Computed values

* zinc-blende InP (F$\bar{4}$3m, no. 216), point defect $\mathrm{Cu_{i}}$, charge +1: r2SCAN + T-matrix (remark: not checked against measurements; the defect's scattering is probably a little low; a weak resonance can come from the cell's size; rough, as an atom is too loosely held to be harmonic) resonant phonon-scattering frequency 1.3 THz
* TaN (P-6m2), Cu migration by the interstitial mechanism: r2SCAN meta-GGA Bader charge of Cu (at the transition state) 0.01 e, magnetic moment of Cu (at the transition state) 0.0 μB, relaxation volume (at the transition state) 22.4 Å³, shortest Cu-N distance (at the transition state) 1.83 Å, shortest Cu-Ta distance (at the transition state) 2.30 Å